Calculations on an ordered monolayer of the alkyne C10H18 (R-C≡CH → RCC* + ½ H2, R = octyl) on bare Rh(111) (4.6 molecules per nm², 2 per cell) with rev-vdW-DF2 (remark: this kind of calculation missed its lab check; such tilts were far too large) yield an avg. tail tilt vs. surface normal of 36.5 degrees.
With rev-vdW-DF2, we obtain for an ordered monolayer of the carboxylic acid C12H25NO2 (R-COOH → RCOO* + ½ H2, R = 11-aminoundecyl) on bare (110) surface of NiAl (grafting density 3.46 molecules/nm², 2 per simulation cell) (remark: this kind of calculation missed its lab check; such tilts were far too large) an avg. tail tilt vs. surface normal of 50.5 degrees.